Calculated properties

According to TASK on r2SCAN geometries, heavily Si-doped GaN (P6₃mc) at a doping level of 9.2×10²⁰ cm⁻³ (2.08% of Ga replaced) (neutral dopants arranged periodically, fixed undoped r2SCAN cell, without spin-orbit interaction) (remark: not checked against measurements) has a number of free electrons per dopant atom of 1.
According to TASK on r2SCAN geometries, Si-doped InGaZnO4 (R3m, 6.25% of In sites, 7.7×10²⁰ cm⁻³) (crystal with separate Ga and Zn layers, neutral dopants in a periodic supercell, undoped r2SCAN lattice parameters, without SOC) (remark: not checked against measurements) has a number of free electrons per dopant atom of 1.